Calculated properties

Calculations on Hf5S2Se6Te2 (P3m1) (+2.4% biaxial strain in the (0001) plane, other dimensions held) with r²SCAN+D3(BJ) yield a strain energy per atom of 11.79 meV per atom and a direction-averaged in-plane stress σip (positive for tension) of 3.054 GPa.

With DFT-HSE06, we obtain for CoCa8 (Fm-3m) (+0.75% uniaxial strain along [110]) a strain energy per atom of 0.222 meV per atom and a tension-positive uniaxial stress of 0.221 GPa.

Calculations on LaY3Ge2Mo2O16 (C2) (+1.5% biaxial strain in the (010) plane) with MACE-MPA-0 (machine-learned potential) yield a strain energy per atom of 4.636 meV per atom and a direction-averaged in-plane stress σip (positive for tension) of 3.775 GPa.

Calculations on 4H-germanium (P63/mmc) (+4.5% shear strain between [0001] and [11-20]) with BLYP yield a strain energy per atom of 5.617 meV per atom and a shear stress component of 1.475 GPa.

Calculations on tetragonal indium(II) telluride (-2.4% biaxial strain in the (100) plane, other dimensions held) with DFT-PBEsol yield a strain energy per atom of 8.626 meV per atom and a direction-averaged in-plane stress σip (positive for tension) of -2.003 GPa.

With HISS, we obtain for elemental silicon-III (+2.4% uniaxial strain along [001]) a strain energy per atom of 6.093 meV per atom and a tension-positive uniaxial stress of 4.578 GPa.

With PET-OMAD-S (machine-learned potential), we obtain for Mo5Nb2 (C2/m) (+1.5% biaxial strain in the (001) plane) a strain energy per atom of 7.751 meV per atom and a direction-averaged in-plane stress σip (positive for tension) of 5.189 GPa.

Calculations on Sc2CdCs4Cl12 (R-3m) (+1.12% shear strain between [11-20] and [1-100]) with DFT-r2SCAN yield a strain energy per atom of 0.154 meV per atom and a shear stress component of 0.145 GPa.

Calculations on WTiO4 (I41md) (+2.4% biaxial strain in the (001) plane, other dimensions held) with DFT-r2SCAN (remark: doubtful) yield a strain energy per atom of 20.89 meV per atom.

With PET-OMat-S (machine-learned potential), we obtain for Au5Nb (Cmmm) (+2% biaxial strain in the (001) plane) a strain energy per atom of 3.881 meV per atom and a direction-averaged in-plane stress σip (positive for tension) of 1.712 GPa.

Calculations on Al9Cu2 (P21/c) (+4.5% shear strain between [010] and [100]) with PET-OMat-S (machine-learned potential) yield a strain energy per atom of 2.957 meV per atom and a shear stress component of 1.298 GPa.

With r²SCAN+rVV10, we obtain for C4N5Se3 (P-1) (+2% biaxial strain in the (001) plane) a strain energy per atom of 1.619 meV per atom and a direction-averaged in-plane stress σip (positive for tension) of 0.820 GPa.

With PET-OMat-S (machine-learned potential), we obtain for In4GaAs3Sb2 (Imm2) (+2.25% biaxial strain in the (010) plane) a strain energy per atom of 7.047 meV per atom and a direction-averaged in-plane stress σip (positive for tension) of 1.892 GPa.

Calculations on Hg2Mg2SSe3 (R3m) (+0.75% uniaxial strain along [1-100]) with DFT-r2SCAN yield a strain energy per atom of 0.204 meV per atom and a tension-positive uniaxial stress of 0.335 GPa.

Calculations on body-centered cubic columbium (+5.4% shear strain between [110] and [001]) with SCAN (remark: doubtful: the k-mesh, or the interpolation on it, may be too coarse) yield a strain energy per atom of 1.958 meV per atom and a shear stress component of 0.639 GPa.

With rev-vdW-DF2, we obtain for Ac4SiGeI4 (P2/m) (+2.4% biaxial strain in the (001) plane, other dimensions held) a strain energy per atom of 9.432 meV per atom and a direction-averaged in-plane stress σip (positive for tension) of 1.491 GPa.

Calculations on Rh8RuOs (P2/m) (-3% biaxial strain in the (100) plane) with PET-OMAD-S (machine-learned potential) yield a strain energy per atom of 53.95 meV per atom and a direction-averaged in-plane stress σip (positive for tension) of -23.13 GPa.

With PET-OMat-S (machine-learned potential), we obtain for Co4Al3Ge (Pmmm) (-1% uniaxial strain along [001]) a strain energy per atom of 0.526 meV per atom and a tension-positive uniaxial stress of -1.418 GPa.

Calculations on Pd4Zr2HfAs4 (Pm) (+0.75% uniaxial strain along [001]) with DFT-r2SCAN yield a strain energy per atom of 0.507 meV per atom and a tension-positive uniaxial stress of 1.245 GPa.

Calculations on cubic Mn3Ga (Fm-3m) (+1% biaxial strain in the (111) plane) with DFT-r2SCAN (remark: doubtful) yield a strain energy per atom of 1.618 meV per atom and a direction-averaged in-plane stress σip (positive for tension) of 2.315 GPa.

Calculations on Sc2GaAlN4 (I-4) (+3% uniaxial strain along [110], other dimensions held) with DFT-PBEsol yield a strain energy per atom of 8.299 meV per atom and a tension-positive uniaxial stress of 6.999 GPa.

With PET-OMat-S (machine-learned potential), we obtain for NaAuO2 (Cmcm) (+3% uniaxial strain along [010], other dimensions held) a strain energy per atom of 4.252 meV per atom and a tension-positive uniaxial stress of 2.755 GPa.

With SevenNet-0+D3(BJ) (machine-learned potential), we obtain for AlGaSTeSe (P1) (-0.5% biaxial strain in the (100) plane) a strain energy per atom of 0.310 meV per atom and a direction-averaged in-plane stress σip (positive for tension) of -0.404 GPa.

With DFT-r2SCAN, we obtain for a two-dimensional crystal of Sb2S3 (diantimony trisulfide) (+1.6% uniaxial strain along a shortest lattice vector, other dimensions held) a strain energy per atom of 1.393 meV per atom and a uniaxial membrane stress (negative in compression) of 0.689 N/m.